formula & space group & functional & n(P 3p) per atom summed over filled states & normalized first moment of the occupied P 3p projected density of states about E$_F$ [eV] \\
\hline
ZrFe2SiP & I4mm & r²SCAN & 3.6 & -5.36 \\